With LDA, we obtain for the NbOI2-type NbOCl2 monolayer (in a form with the cell's two metals shifted opposite ways, on the polar form's lattice) (remark: not checked against measurements) an E_rel (reference: polar structure) of 2.64 meV per 8-atom cell.